At the mBEEF level, NaYSeTe (space group R3m) shows a computed smallest direct gap of 2.845 eV.

According to AK13, beta-gallium sesquiselenide (space group Cc) has a computed smallest direct gap of 2.054 eV. Experiment gives it a band gap of 1.98 eV (β, 300 K, electrical).